DFT results

DFT (PBE) run on KScSn₂O₆ (space group P4/mmm, tetragonal) finished: ΔHf = -1.79 eV atom⁻¹